DFT results

DFT (LDA) gives tetragonal Ca2NiN2 (I4/mmm) a net magnetic moment of 0.0 μB per atom.